DFT results

compound & symmetry & functional & result & experiment \\
\hline
TiAl9Cu5S20 & #12 & r²SCAN & density 3.41 g cm⁻³; signed distance to the hull of all other phases (positive above) 39 meV atom⁻¹; atomization energy per atom 4.31 eV/atom; density of states at the Fermi level 0.49 per eV per atom & - \\
Ru2PbO6 & #162 & r²SCAN & density 6.90 g cm⁻³; signed distance to the hull of all other phases (positive above) -11 meV atom⁻¹; atomization energy per atom 4.78 eV/atom & - \\
MnGe2O6 & #136 & r2SCAN+U & density 5.87 g cm⁻³; signed distance to the hull of all other phases (positive above) 0 meV atom⁻¹ & - \\
KSiAs & #186 & r2SCAN+rVV10 & density 3.06 g cm⁻³; signed distance to the hull of all other phases (positive above) 178 meV atom⁻¹; atomization energy per atom 3.24 eV/atom & - \\
GaBe2LiO4 & #121 & r²SCAN & density 3.88 g cm⁻³; signed distance to the hull of all other phases (positive above) 86 meV atom⁻¹; atomization energy per atom 5.41 eV/atom & - \\
PtCu2Y2SrBa2O10 & #12 & r2SCAN+U & density 6.73 g cm⁻³; signed distance to the hull of all other phases (positive above) -7 meV atom⁻¹ & - \\
ζ′-SnAu5 & - & r²SCAN & density 16.60 g cm⁻³; signed distance to the hull of all other phases (positive above) 35 meV atom⁻¹; atomization energy per atom 3.40 eV/atom; density of states at the Fermi level 0.28 per eV per atom & density = 17.08 g/cm³ (ζ', hcp) \\
Ir4BaB4 & #86 & r²SCAN & density 13.03 g cm⁻³; signed distance to the hull of all other phases (positive above) 39 meV atom⁻¹; atomization energy per atom 6.59 eV/atom; density of states at the Fermi level 0.47 per eV per atom & - \\